Computed values

| formula | space group | system | theory | remark | result |
|---|---|---|---|---|---|
| TiVSn | I4/mmm | (001) surface plane, t<sub>film</sub> = 21.4 Å | HSE06 | - | theoretical band-gap energy 0.0 eV |
| LaYAgAl | P4mm | - | rev-vdW-DF2 | doubtful: it includes the strain energy of another functional's geometry | formation energy from the elements -0.4 eV per atom |
| monoclinic TaMo3ReS10 | Cm, #8 | two-dimensional (2D) nanosheet, 2 layers thick | rVV10 | - | theoretical E<sub>g</sub>^dir 0.539 eV |
| Hf<sub>2</sub>ZrPd<sub>9</sub> | P4/mmm | neutral hydrogen interstitial, relative to the pure elements, supercell of 24 atoms | PET-OMat-S (machine-learned potential) | - | E<sub>form</sub> 0.6 eV |
| Fe<sub>3</sub>Co<sub>2</sub> | P4/mmm | - | PBEsol | - | unit cell dimension a 2.805 Å; unit-cell parameter c 14.00 Å; theoretical density 8.609 g cm⁻³; ⟨d<sub>NN</sub>⟩ 2.425 Å; smallest interatomic separation 2.420 Å |
| Ca2LaBiO6 | R-3 | (11-20) surface, 12.0 Å film | r²SCAN | - | γ<sub>surf</sub> 1.0 J m-2 |
| AgBO<sub>2</sub> | C2/m | zinc on the boron site, 1/8 substitution | LAK | doubtful: it includes the strain energy of another functional's geometry | substitutional energy 4.8 eV |
| La<sub>2</sub>YSnN | P2/m | scandium on the yttrium site, 1/6 substitution | PBEsol | - | substitutional energy 0.1 eV |